crystal; case; method; interatomic distance R(Zn-F) of the incipient bond [Å]; MBO of the forming Zn–F bond
the transition state of the gas-phase ligand exchange RuOF4 + Zn(C2H5)2 → RuO(C2H5)F3 + Zn(C2H5)F; singlet path; ωB97X-V; 2.42; 0.07